compound	space group	functional	result
TiSc₂O₅	Cmcm	r2SCAN meta-GGA	nearest neighbours (Ti–O) 1.86 Å; nearest neighbours (Sc–O) 2.04 Å
Ga₂BaSe₄	Cccm	r²SCAN+rVV10	nearest neighbours (Ga–Se) 2.40 Å; nearest neighbours (Ba–Se) 3.36 Å
Os₂La₃O₁₀	C2/m	r2SCAN meta-GGA	nearest neighbours (Os–O) 1.90 Å; nearest neighbours (La–O) 2.41 Å
HgAg₂SiSeS₃	Cm	r2SCAN meta-GGA	nearest neighbours (Si–S) 2.13 Å; nearest neighbours (Si–Se) 2.30 Å; nearest neighbours (Ag–S) 2.52 Å; nearest neighbours (Hg–Se) 2.62 Å
GdO₂H₂Cl	P2₁/m	r2SCAN meta-GGA	nearest neighbours (O–H) 0.97 Å; nearest neighbours (Gd–O) 2.36 Å; nearest neighbours (H–Cl) 2.48 Å
Si64Se	P-43m	r2SCAN meta-GGA	nearest neighbours (Si–Si) 2.35 Å; nearest neighbours (Si–Se) 2.48 Å
MoYN₃	P2₁/m	r2SCAN meta-GGA	nearest neighbours (Mo–N) 1.77 Å; nearest neighbours (Y–N) 2.30 Å
lanthanum sesquicarbide	I-43d	r2SCAN meta-GGA	nearest neighbours (C–C) 1.32 Å; nearest neighbours (La–C) 2.71 Å
CrInO₄F	C2/m	r2SCAN meta-GGA	nearest neighbours (Cr–O) 1.63 Å; nearest neighbours (In–F) 2.10 Å
ordered Ba₀.₅Ca₀.₅O	Pnma	r2SCAN meta-GGA	nearest neighbours (Ca–O) 2.29 Å; nearest neighbours (Ba–O) 2.73 Å
CaLa2S4	I-42d	r2SCAN meta-GGA	nearest neighbours (Ca–S) 2.88 Å; nearest neighbours (La–S) 2.90 Å
ZnBaOTe	P6₃mc	r²SCAN+rVV10	nearest neighbours (Zn–O) 1.89 Å; nearest neighbours (Ba–O) 2.58 Å; nearest neighbours (Zn–Te) 2.69 Å